Crystal; Symmetry; Theory; Formation energy [eV per atom]
AlCrO3; R-3; r2SCAN+U; -2.9
Cu4TiSe4; P-43m; r²SCAN; -0.6
BaSrMgSb2; Cmc21; r2SCAN+rVV10; -1.2
SrY2O4; Pnma; HSE06; -3.4
PrPa2O6; P-3m1; r²SCAN; -3.9
LiN; Immm; r²SCAN; -0.4
Pr4Ni3Ga; Pmm2; r²SCAN; -0.3
Y2ZrN2; Immm; r²SCAN; -1.5
ErCrTeO6; P-31c; r2SCAN+U; -2.4
CdP2; P-3m1; r2SCAN+D4; 0.1
Ga4Al2O9; P-3c1; HSE06; -2.3
BaCu2SnS4; P3_121; r²SCAN; -1.0
GaAlBi2; R3m; HSE06+D3; 0.1
Ba2CuF6; Cmce; r2SCAN+U; -3.5
SrCo2(AsO4)2; P-3; r2SCAN+U; -1.8
Mg30MnVO32; P4/mmm; r2SCAN+U; -3.0